Mo2TaCN2 (space group P-6m2), (11-20) surface, film 7.2 angstroms in thickness
functional: HSE06
remark: doubtful: it includes the strain energy of another functional's geometry
surface formation energy: 3.21 J/m^2